Simulation summary

We ran MACE-MPA-0 (machine-learned potential) on Ga2AlBAs4 (space group Pm) (+0.75% uniaxial strain along [100]) and found that its E_strained − E_unstrained is 0.281 meV atom⁻¹ and its uniaxial stress σ (positive in tension) is 0.566 GPa.
When monoclinic Pt₃PdSi₄ (space group Pm) (shear strain of +2.4% between the [001] and [100] directions) is calculated with SevenNet-0 (machine-learned potential), the E_strained − E_unstrained is 1.475 meV atom⁻¹ and the shearing stress is 1.279 GPa.
We ran PBE on tetragonal KLi₂AuO₂ (space group I4mm) (+1.5% [110] uniaxial strain, lateral dimensions fixed) and found that its E_strained − E_unstrained is 0.981 meV atom⁻¹ and its uniaxial stress σ (positive in tension) is 1.379 GPa.
When tetragonal aluminum tantalate (space group I4̄m2) (ε_biax = -1% in the (001) plane) is calculated with PBE, the E_strained − E_unstrained is 2.697 meV atom⁻¹ and the mean biaxial stress (tension positive) is -3.484 GPa.
When hexagonal WMoSe₂Te₂ (space group P6̄m2) (ε_biax = -1.5% in the (0001) plane) is calculated with optB88-vdW, the E_strained − E_unstrained is 6.157 meV atom⁻¹ and the mean biaxial stress (tension positive) is -2.730 GPa.
We ran rev-vdW-DF2 on ScGe2SbTe5 (space group P3m1) (+1.6% uniaxial strain along [1-100]) and found that its E_strained − E_unstrained is 1.296 meV atom⁻¹ and its uniaxial stress σ (positive in tension) is 0.860 GPa.
We ran RPBE on C15 Laves phase BaPd2 (space group Fd-3m) (+2.4% biaxial strain in the (001) plane) and found that its E_strained − E_unstrained is 4.966 meV atom⁻¹ and its mean biaxial stress (tension positive) is 1.434 GPa.
We ran PET-MAD-S 1.6 (machine-learned potential) on trigonal C₃Si (space group P3m1) (shear strain of +1.2% between the [0001] and [11̄00] directions) and found that its E_strained − E_unstrained is 0.896 meV atom⁻¹ and its shearing stress is 2.842 GPa.
We ran PBE on monoclinic zinc hexafluorostannate (space group Pm) (ε_biax = -3% in the (100) plane) and found that its E_strained − E_unstrained is 9.725 meV atom⁻¹ and its mean biaxial stress (tension positive) is -3.755 GPa.
We ran rVV10 on WMoTe4 (space group Pmmn) (-1.5% uniaxial strain along [001]) and found that its E_strained − E_unstrained is 2.082 meV atom⁻¹ and its uniaxial stress σ (positive in tension) is -1.696 GPa.
When tetragonal CuCd₂GaS₄ (space group I4̄2m) (ε_biax = -2.4% in the (100) plane) is calculated with PET-MAD-S 1.6 (machine-learned potential), the E_strained − E_unstrained is 5.431 meV atom⁻¹ and the mean biaxial stress (tension positive) is -1.684 GPa.
When trigonal selenium (space group P3₁21) (shear strain of +3% between the [112̄0] and [11̄00] directions) is calculated with PBE+D3, the E_strained − E_unstrained is 0.697 meV atom⁻¹ and the shearing stress is 0.291 GPa.